{"compound": "ordered Cd0.5Zn0.5Te", "space_group": "R3m", "system": "shear strain of +3.38% between the [1-100] and [11-20] directions", "method": "HSE06@PBE", "calculated band gap Eg [eV]": 1.44}
{"compound": "ordered Sn0.5Ge0.5", "space_group": "Imm2", "system": "ε_[010] = +2.4%, uniaxial", "method": "LAK", "density of states N(E) averaged over approximately EF ± 0.2 eV [states/eV per atom]": 0.034}